Computed values

According to DFT (r2SCAN), a (11-20) slab of Hf₂CN (R-3m, rhombohedral) (8.0-Å-thick slab) (remark: doubtful: it includes the strain energy of another functional's geometry) has a surface energy of 3.48 J/m2. At the RPBE level, TaSiC₂ (P3m1, trigonal) shows a density of states within about 0.4 eV of the Fermi level of 0.398 states/eV per atom. At the r2SCAN+rVV10 level, a neutral H interstitial in VMoN2 (P-3m1) (36-atom cell) shows a density of states within about 0.4 eV of the Fermi level of 0.443 states/eV per atom. At the DFT-PBE level, a (010) slab of Sb₄SeTe₅ (Cm, monoclinic) (6.3-Å-thick slab) shows an electron affinity of 4.21 eV.